With HSE06, we obtain for In-for-P substitution near the interface of Al₂O₃ with In-terminated InP(001) (4.7 Å into the InP from interface 2, the lower cation-terminated (001) face of InP against Al2O3, at a site bonded to 4 In) (remark: one site in one model; a metastable level; this method missed its lab check; includes rebonding) a vertical transition level relative to the valence band maximum of InP, q = +2 → +1 of 1.56 eV, a relaxation energy after the vertical transition from charge +2 to +1 of 0.99 eV, a vertical transition level relative to the valence band maximum of InP, q = +1 → +2 of -0.09 eV, a relaxation energy after the vertical transition from charge +1 to +2 of 0.66 eV and an offset ΔQ of the potential energy minima in the configuration coordinate diagram, +2/+1 of 19.3 amu^½ Å.